[DFT (PBEsol)] orthorhombic Ba₃AlAs₃ (Cmce, #64), biaxially strained by +4.5% in the (001) plane: hole effective mass mh* harmonically averaged over directions = 0.639 m_e, average in-plane stress (tensile positive) = 2.982 GPa